Computed values

Ca$_{3}$Sb$_{2}$P (P6$_{3}$, #173)
functional: DFT (PBEsol)
density of states within about 0.4 eV of the Fermi level: 0.185 states/eV per atom
energy of mixing from CaP and CaSb in the P-62m structure: 59.10 meV/atom

Ta2WMo2Si3 (C2/c)
functional: DFT (PBEsol)
density of states within about 0.4 eV of the Fermi level: 0.495 states/eV per atom

CsPd$_{2}$F$_{5}$ (C2/c, #15), neutral V$_{\mathrm{F}}$ (site 2 of 2), 32 atoms/cell
functional: DFT (PBEsol)
density of states within about 0.4 eV of the Fermi level: 0.443 states/eV per atom

Mn$_{3}$TeO$_{8}$ (P2, #3)
functional: DFT (r2SCAN)
density of states within about 0.4 eV of the Fermi level: 0.197 states/eV per atom
spin polarisation near the Fermi level: 99.40 %
largest spin moment on one atom: 3.424 μB

Ca$_{2}$Rh$_{4}$InSb$_{3}$ (C222, #21), Ge$_{\mathrm{Sb}}$ (5-fold site), 1 out of 9
functional: hybrid DFT (HSE06)
density of states within about 0.4 eV of the Fermi level: 0.429 states/eV per atom

LaIrPtGa$_{2}$ (Cmme, #67), Ge$_{\mathrm{Ga}}$ (5-fold site), 1 out of 12
functional: DFT (PBEsol)
density of states within about 0.4 eV of the Fermi level: 0.534 states/eV per atom

Pt$_{12}$InSn$_{3}$ (P4/mmm, #123)
functional: r²SCAN+rVV10
density of states within about 0.4 eV of the Fermi level: 0.399 states/eV per atom

Hf$_{4}$SnC$_{2}$Bi (P-6m2, #187), neutral O$_{\mathrm{i}}$, 32 atoms/cell
functional: HISS
density of states within about 0.4 eV of the Fermi level: 0.289 states/eV per atom

PtSbSe (P3m1), Mo substituting for Sb, 1 in 9
functional: TM
density of states within about 0.4 eV of the Fermi level: 0.398 states/eV per atom

Hf6PtIn2 (P-62m), neutral Hf-on-In antisite, 27-atom cell
functional: MS0
density of states within about 0.4 eV of the Fermi level: 0.880 states/eV per atom

La$_{2}$Pt$_{2}$SbP (P3m1, #156)
functional: r²SCAN+SOC
density of states within about 0.4 eV of the Fermi level: 0.369 states/eV per atom

La4In2O (I4/mmm)
functional: hybrid DFT (HSE06)
density of states within about 0.4 eV of the Fermi level: 0.576 states/eV per atom

Ir$_{2}$CuPd (F222, #22)
functional: DFT (PBEsol)
density of states within about 0.4 eV of the Fermi level: 0.897 states/eV per atom
shear modulus (Hill average): 115.8 GPa
Young's modulus (Hill average): 306.2 GPa
Poisson's ratio (Hill average): 0.322
longitudinal speed of sound in a polycrystal: 5.083 km/s
transverse speed of sound in a polycrystal: 2.608 km/s

TaSn$_{3}$S$_{4}$Se$_{4}$ (Pm, #6), Te$_{\mathrm{Se}}$ (site 1 of 3), 1 out of 8
functional: optB88-vdW
density of states within about 0.4 eV of the Fermi level: 0.245 states/eV per atom

TiAu$_{4}$ (C2/m, #12), Cr$_{\mathrm{Ti}}$, 1 out of 6
functional: hybrid DFT (HSE06)
density of states within about 0.4 eV of the Fermi level: 0.282 states/eV per atom
spin polarisation near the Fermi level: 10.34 %
net spin moment of the cell: 3.97 μB
largest spin moment on one atom: 4.134 μB

MgCu$_{2}$O$_{3}$ (Pmmn, #59), Na$_{\mathrm{Cu}}$, 12.5% Na doping
functional: DFT (r2SCAN)
density of states within about 0.4 eV of the Fermi level: 0.342 states/eV per atom

Ba6PdAu2Ag (R3), neutral Ag-on-Au antisite (next to 6 Ba and 1 Pd), 30-atom cell
functional: HISS
density of states within about 0.4 eV of the Fermi level: 0.589 states/eV per atom

VRuFePt (Pmmm, #47)
functional: r²SCAN+rVV10
remark: doubtful
density of states within about 0.4 eV of the Fermi level: 0.743 states/eV per atom
spin polarisation near the Fermi level: -43.53 %
largest spin moment on one atom: 3.135 μB

Sn$_{3}$GeSi$_{10}$ (Cm, #8), neutral H$_{\mathrm{i}}$, 42 atoms/cell
functional: HISS
density of states within about 0.4 eV of the Fermi level: 0.047 states/eV per atom

ScPt$_{5}$Pd$_{2}$ (I4/mmm, #139)
functional: hybrid DFT (HSE06)
density of states within about 0.4 eV of the Fermi level: 0.671 states/eV per atom

AuCo2Te4 (I41/amd), bromine dopant on a tellurium site, 1 in 16
functional: WC
density of states within about 0.4 eV of the Fermi level: 0.516 states/eV per atom

Fe$_{2}$Rh$_{3}$Au$_{3}$Al$_{4}$ (I4/mmm, #139)
functional: DFT (PBEsol)
density of states within about 0.4 eV of the Fermi level: 0.523 states/eV per atom
spin polarisation near the Fermi level: -43.19 %
largest spin moment on one atom: 2.897 μB

SrCa$_{2}$Pt$_{9}$ (C2/m, #12)
functional: hybrid DFT (HSE06)
density of states within about 0.4 eV of the Fermi level: 0.426 states/eV per atom

La$_{3}$PdSn$_{3}$Ge$_{2}$ (P31m, #157), neutral Pd$_{\mathrm{Ge}}$, 27 atoms/cell
functional: DFT-LDA
density of states within about 0.4 eV of the Fermi level: 0.568 states/eV per atom